{"compound": "Al4Sn", "space_group": "I4/m, no. 87", "method": "MACE-MPA-0 (machine-learned potential)", "formation energy [eV per atom]": 0.1}
{"compound": "VTa", "space_group": "P4/nmm", "method": "PBEsol+DMFT", "largest lasting moment of a d shell in the paramagnet [μB]": 0.404, "largest instantaneous moment of a d shell [μB]": 1.913, "mass enhancement of the quasiparticles": 1.258}
{"compound": "Ga3AlNSb3", "space_group": "Pm, no. 6", "method": "SOGGA11", "volume [Å³ per atom]": 23}
{"compound": "MgCu2In", "space_group": "P4/mmm, no. 123", "method": "PET-OMat-S (machine-learned potential)", "lowest optical phonon at the zone centre (negative if imaginary) [cm⁻¹]": 47.39}
{"compound": "SrPdO3", "space_group": "C2/m, no. 12", "system": "+2% (010) biaxial strain", "method": "r2SCAN", "calculated smallest direct gap [eV]": 1.899}
{"compound": "KLiS", "space_group": "P4/nmm", "system": "on the lattice of RbLiS", "method": "WC", "electron effective mass [electron masses]": 0.34}
{"compound": "BaZrF6", "space_group": "Cmme", "method": "r2SCAN", "remark": "without LO-TO splitting", "highest zone-center phonon [cm⁻¹]": 555}
{"compound": "Cu2MnSiS3Te", "space_group": "Cm, no. 8", "method": "r²SCAN+rVV10", "remark": "not the ground state; doubtful", "hole mass (harmonic mean over directions) [m_e]": 0.427}
{"compound": "LiCu2BiS4", "space_group": "I-42m, no. 121", "system": "+1.5% (001) biaxial strain", "method": "PET-MAD-S 1.6 (machine-learned potential)", "lowest optical phonon at the zone centre (negative if imaginary) [cm⁻¹]": 76.04}
{"compound": "ordered V3Mo0.5W1.5", "space_group": "Amm2, no. 38", "method": "PBEsol+DMFT", "calculated band gap [eV]": 0.0}
{"compound": "Ba2InO3Br", "space_group": "P4/nmm, no. 129", "system": "+2% biaxial strain in (001), no Poisson relaxation", "method": "GW (G₀W₀@HSE06)", "calculated smallest direct gap [eV]": 4.105}
{"compound": "RbTaF6", "space_group": "Fm-3m, no. 225", "method": "PET-MAD-S 1.6 (machine-learned potential)", "lowest optical phonon at the zone centre (negative if imaginary) [cm⁻¹]": 58.04}